First-principles data

With PBEsol on r²SCAN geometries, we obtain for Zn migration by the vacancy mechanism in HfC [Fm-3m] (on C's site, paired with a vacancy of C) (remark: the same calculation in r2SCAN missed its lab check) an activation energy of diffusion at a fixed vacancy concentration of 3.56 eV.
With r²SCAN+rVV10 on rev-vdW-DF2 geometries, we obtain for an ordered monolayer of the amine C12H27N (R-NH2 → RNH2*, R = dodecyl) on bare RuO2(110) (3.4 molecules per nm², 2 per cell) (remark: not checked against measurements; r2SCAN+rVV10's magnetism here may be an artefact) a work function of the uncoated surface of 5.61 eV.
With hybrid DFT (HSE06), we obtain for the complex formed by Ga on the Sn site and Ta on the Sn site in tetragonal rutile SnO2 (charge +1, spin 1/2, about Cs symmetry, nucleus: Sn with 6 O at 2.03 to 2.21 Å, 2.21 Å from the atom with the most spin) (remark: the isotropic part lacks core polarization) a principal ¹¹⁹Sn hyperfine value (smallest in size) of 90.6 MHz, a principal ¹¹⁹Sn hyperfine value (middle in size) of 95.8 MHz and a principal ¹¹⁹Sn hyperfine value (largest in size) of 111 MHz.
With r²SCAN on HSE06 geometries, we obtain for the complex formed by a Zn antisite on the Ga site and a missing O atom in monoclinic InGaZnO4 [P2/m] (Ga and Zn ordered in rows, charge 0, spin 1/2, on the O site with 2 Ga and 2 Zn at a mean 1.99 Å, about Cs symmetry, nucleus: In with 6 O at 2.16 to 2.21 Å, 4.86 Å from the atom with the most spin, mean of 2 alike) (remark: this charge is never the stable one; the isotropic part lacks core polarization) an isotropic ¹¹⁵In hyperfine coupling a of 65.3 MHz and an axial ¹¹⁵In hyperfine coupling b (A∥ = a + 2b) of 0.81 MHz.
With DFT (r2SCAN), we obtain for an In atom (bonded to 6 O; 2.83 Å from the defect) at interstitial H (charge +1; as a hydroxyl; nearest metals In at 2.5 Å, In at 2.6 Å, In at 2.7 Å, In at 2.8 Å and In at 2.9 Å) in amorphous In2O3 (a-In2O3) (remark: such values missed their lab check, which had only other elements; a learned potential made the glass) a quadrupole coupling C_Q of ¹¹⁵In of 138 MHz and a field-gradient asymmetry η of 0.51.
Calculations on cubic Ni (501) [Fm-3m] (off-cut from (100), not reconstructed) with DFT (PBEsol) (remark: not checked against measurements) yield a work function of 4.83 eV. In experiments on Ni (Fm-3m), the work function is 5.35 eV.
Calculations on a Ga atom (neighbours O at 1.84, 1.88, 1.96, 1.96 and 2.02 Å; nearest metal Ga at 2.97 Å; 2.41 Å from the defect) at interstitial H (charge +1; as a hydroxyl; nearest metals Ga at 2.4 Å, Ga at 2.4 Å, Ga at 2.5 Å, Ga at 2.5 Å and Ga at 2.6 Å) in amorphous Ga2O3 (a-Ga2O3) with DFT (r2SCAN) (remark: not checked against measurements; a learned potential made the glass; without the cell's charged background, about 0.2 eV higher per unit of positive charge; with the core hole its sign may differ) yield an initial-state Ga 1s binding-energy shift (relative to its element's mean in the defect-free film) of 0.00 eV and an initial-state Ga 1s binding-energy shift (relative to the same atom without the defect) of 0.58 eV.
Calculations on the etch step (*Ge)2(*GeH)GeH + N2O(g) → (*Ge)2GeH-O-*GeH + N2(g) (N2O inserting O into the Ge-Ge dimer bond) on Ge(100)(2×1) with two H atoms per dimer (one on each Ge) (A_cell = 1.28 nm²) with HSE06-D3(BJ)//r²SCAN+rVV10 (remark: r2SCAN+rVV10 missed its lab check on barriers; a lower path may exist) yield an activation barrier (from the adsorbed state) of 1.85 eV, a transition-state energy (relative to the separated reactants) of 1.69 eV, a reverse barrier (from the adsorbed products) of 4.68 eV and an overall barrier (largest rise from any state to a later one, desorption included) of 1.85 eV.
With RPBE//rev-vdW-DF2, we obtain for Al(C2H5)3 adsorbed on an aluminum-terminated Al3Ta(110) slab precovered with 7.2 chlorine atoms per nm² (slab cell with a surface area of 1.4 nm²) (remark: the same calculation in rev-vdW-DF2 missed its lab check on clean surfaces; the surface itself rearranges; the layer rearranges into a lower form than its reference; an adsorbed state may be short-lived; it may split as it lands; may include a further rebuilding of the surface; it binds differently on the clean surface) a change in adsorption energy from the clean surface (positive if weaker) of 0.28 eV.
Calculations on the aqueous Si-O bond scission in Si(NH2)3-OSiH3, a silicon oxynitride cluster, by 2 HF (reactants plus 3 explicit H2O, preformed etchant complex conc. 1 M, associative mechanism) with ωB97M-V/SMD//B3LYP-D4 (remark: this method missed its lab check) yield a Gibbs energy of the reactant complex relative to the separated reactants (25 °C) of -8.9 kJ/mol, a Gibbs energy of the first transition state relative to the separated reactants (Si-F forms and H transfer, 25 °C) of 3.0 kJ/mol, a Gibbs energy of the first intermediate relative to the separated reactants (adduct, 25 °C) of -49.3 kJ/mol, a Gibbs energy of the second transition state relative to the separated reactants (H transfer, 25 °C) of -43.0 kJ/mol, a Gibbs energy of the second intermediate relative to the separated reactants (adduct, 25 °C) of -74.4 kJ/mol and a Gibbs energy of the third transition state relative to the separated reactants (Si-F forms, 25 °C) of -52.2 kJ/mol.
With HSE06 ΔSCF on r²SCAN+rVV10 geometries, we obtain for a surface O atom (bonded to H and Si, and to Al of the adsorbate; donating an H bond to O; 0.1 Å above the adsorbate-free surface's top heavy atom) beside intact adsorbed AlMe2(OiPr) on 4H-SiC(0001) surface with one OH bonded to each topmost Si atom (θ = 1.02 nm⁻²) (remark: its lab check passed, but had no case like this; an idealized termination) a core-level O 1s binding energy (from the vacuum level of the adsorbate-free surface, calibrated to one measured line) of 537.57 eV.
With LDA + Kubo-Greenwood on PBEsol geometries, we obtain for randomly placed Cl atoms on Ni sites in trigonal Ni2Al3 [P-3m1] (c = 6.0/100 per lattice site, or 15% relative to Ni sites only, static ions, directional average) (remark: the lattice partly rebuilt itself on relaxing) a residual resistivity of 151 μΩ cm and a residual resistivity per defect concentration of 25 μΩ cm per % of sites.
Calculations on an O atom (neighbours Ga at 1.77 Å (which has 4 O), In at 2.13 Å (4 O), In at 2.14 Å (6 O); 2.95 Å from the defect) at an O vacancy (charge 0; the missing O was bonded to 3 Ga; nearest metals Ga at 1.5 Å, In at 2.2 Å, Ga at 2.8 Å, Ga at 2.9 Å and Ga at 3.4 Å) in amorphous In-Ga oxide (In:Ga = 1:2) (1 eV broadening, energy scale calibrated to ZnO's measured peak) with r²SCAN with a full core hole (remark: such values missed their lab check; a learned potential made the glass) yield an onset of the O K-edge absorption (where the cross-section reaches 0.25 Mb) of 531.94 eV, a centroid of the O K-edge absorption (over 528 to 548 eV) of 538.70 eV, a peak energy of the O K-edge absorption (1st of 2 peaks) of 533.8 eV and a peak energy of the O K-edge absorption (2nd of 2 peaks) of 537.9 eV.
With rev-vdW-DF2, we obtain for the reaction Ru(dmpd)2* → Ru(dmpd)* + dmpd* on Ru(0001) precovered with 1.3 dmpd per nm² (1.59 nm² cell, dmpd: 2,4-dimethylpentadienyl) (remark: the saddle is mainly another motion than the bond's breaking) a Ru-C distance in the transition state (breaking bond) of 2.28 Å, a magnitude of the transition state's imaginary frequency (rigid slab) of 142 cm-1, a net Bader charge on the adsorbate in the transition state of -0.44 e and a zero-point correction to the forward barrier of -0.13 eV.
Calculations on an O atom (bonded to 2 Ga and 1 Zn; 3.08 Å from the defect) at interstitial H (charge -1; as H on metal; nearest metals Ga at 1.6 Å, Ga at 2.7 Å, Zn at 2.8 Å, Zn at 3.0 Å and Ga at 3.0 Å) in amorphous gallium zinc oxide with an atomic Ga:Zn ratio of 2:1 with HSE06 on r²SCAN geometries (remark: such values missed their lab check; a learned potential made the glass; usually not the lowest form at this charge; includes a lasting rearrangement of the glass) yield a quadrupole coupling C_Q of ¹⁷O of 5.46 MHz.
With RPBE//rev-vdW-DF2, we obtain for CH3CH2CH2CH3* → CH3CH2CH2CH2* + H* on Rh(100) (remark: not checked against measurements) a reaction energy (each species adsorbed separately) of 0.29 eV.
With HISS, we obtain for an interface-adjacent O vacancy for o-HfO2(100) on a-Al2O3 (o-HfO2, 0.1 Å from interface 2, 1×Al + 2×Hf coordination) (remark: one site in one model; a metastable level in HSE06; the same calculation in HSE06 missed its lab check) a transition level above valence band of orthorhombic HfO2 (+2/+1) of 5.33 eV, a transition level above valence band of orthorhombic HfO2 (+1/0) of 4.67 eV and a transition level above valence band of orthorhombic HfO2 (0/-1) of 6.30 eV.
Calculations on gaseous Se(NH2)(OtBu) (name: amido(tert-butoxo)selenium) with CCSD(T)//ωB97X-D3(BJ) (remark: not checked against measurements) yield a vertical ionization energy of 8.50 eV, an adiabatic ionization energy of 7.89 eV, an adiabatic electron affinity of 0.22 eV and an anion vertical detachment energy of 2.08 eV.
With optB88-vdW//rev-vdW-DF2, we obtain for SiI3OCH(CH2N(CH3)2)(CH3)* → dmap* + SiI3* over NiSi(010), Ni/Si termination, axes b < a < c (dmap: 1-dimethylamino-2-propoxide) (remark: not checked against measurements; the surface itself rearranges; an adsorbate has partly split) a reaction energy (each species adsorbed separately) of -1.51 eV.
Calculations on the complex formed by Cd on the Ga site and Cd on the Ga site in zinc blende GaP [F-43m] (charge -1, spin 1/2, about C2v symmetry, nucleus: P with 4 Ga at 2.36 to 2.37 Å, 7.72 Å from the atom with the most spin, mean of 2 alike) with DD-PBE0 on HSE06 geometries yield a net spin on the atom (in its Voronoi cell) of 0.027 electrons.
With ωB97M-V//ωB97X-D3(BJ), we obtain for the gas-phase dissociative ionization e⁻ + WO2(NEt2)2 → WO2(NEt2)⁺ (rearranged) + NEt2 + 2 e⁻ (remark: not checked against measurements) a thermochemical threshold energy at 0 K of 11.85 eV.
Calculations on the complex formed by F on the O site and Hf on the Al site in theta-Al2O3 [C2/m] (charge -1, spin 1/2, on the O site with 3 Al at a mean 1.83 Å and the Al site with 6 O at a mean 1.93 Å, about C1 symmetry, nucleus: Al with 3 O at 1.80 to 1.89 Å, 2.8 Å from the atom with the most spin) with hybrid DFT (HSE06) yield a quadrupole coupling eQVzz/h of ²⁷Al of -11.9 MHz, a field-gradient asymmetry η of 0.86, a net spin on the atom (in its Voronoi cell) of 0.086 electrons, a net s spin on the atom (in its PAW sphere) of 0.002 electrons, a net p spin on the atom (in its PAW sphere) of 0.012 electrons and a net d spin on the atom (in its PAW sphere) of 0.008 electrons.
With hybrid DFT (HSE06), we obtain for a regular Si atom (as a self-trapping site) near the interface of SiO2 on Si(110) (d = 4.4 Å from interface 1 into a-SiO2, local coordination 4 × O) (remark: one site in one model; shallow levels aren't counted) a stable charge across the gap of Si of 0.00 e.
Calculations on a single W adatom on Cu(111) with 0.25 ML Ni substituted into the top layer with transition-state theory on r²SCAN+rVV10 (remark: not checked against measurements; the added element's arrangement is assumed) yield a rate per path of hopping in the easiest direction (25 °C) of 2.6 s⁻¹, a rate per path of hopping in the easiest direction (100 °C) of 620 s⁻¹, a rate per path of hopping in the easiest direction (250 °C) of 320000 s⁻¹ and a rate per path of hopping in the easiest direction (400 °C) of 1e+07 s⁻¹.